Task: estimate the LDA result for NbReS2Se2 (space group P-6m2).
Answer: ΔE_f -0.7 eV/atom

Q: What does LDA give for ScCu2AlO4 (space group P-3m1)?
A: The ΔE_f is -2.4 eV/atom.

Task: estimate the PBE+U result for RbIn2CrF10 (space group Pmma).
Answer: ΔE_f -2.9 eV/atom

Q: What does LDA give for CdCuO2 (space group P4/mmm) (remark: doubtful: it includes the strain energy of another functional's geometry)?
A: The ΔE_f is -0.8 eV/atom.

Q: What does PBE+D3(BJ) give for ordered Ti0.5Hf0.5S2 (space group P-3m1)?
A: The ΔE_f is -1.5 eV/atom.

Task: estimate the PBE result for WMo2CoB3 (space group Cmcm).
Answer: ΔE_f -0.5 eV/atom

Q: What does PET-MAD-S 1.6 (machine-learned potential) give for Al7P2As5 (space group R3m)?
A: The ΔE_f is -0.6 eV/atom.

Q: What does PBEsol give for NiCu (space group P-6m2)?
A: The ΔE_f is 0.0 eV/atom.

Task: estimate the PBE result for Sr3Co2Se5Cl2 (space group I4/mmm) (remark: doubtful: it includes the strain energy of another functional's geometry).
Answer: ΔE_f -1.2 eV/atom

Task: estimate the SevenNet-l3i5 (machine-learned potential) result for Hg3Te2S (space group P-3m1).
Answer: ΔE_f 0.0 eV/atom

Task: estimate the PBE result for ordered Cd0.2Zn0.8S (space group P3m1) (remark: doubtful: it includes the strain energy of another functional's geometry).
Answer: ΔE_f -0.8 eV/atom

Q: What does rVV10 give for NbMoSSe3 (space group P3m1)?
A: The ΔE_f is -0.8 eV/atom.

Task: estimate the SCAN result for InGaAlN3 (space group Cm) (remark: doubtful: it includes the strain energy of another functional's geometry).
Answer: ΔE_f -0.7 eV/atom

Task: estimate the PBE result for AgCuAs2S2 (space group Pmn21).
Answer: ΔE_f -0.1 eV/atom

Task: estimate the r2SCAN+rVV10 result for Bi2TiScO6 (space group Amm2) (remark: doubtful: it includes the strain energy of another functional's geometry).
Answer: ΔE_f -2.4 eV/atom

Q: What does PBE+U give for Gd5Pd3Ni6As7 (space group P-6)?
A: The ΔE_f is -0.8 eV/atom.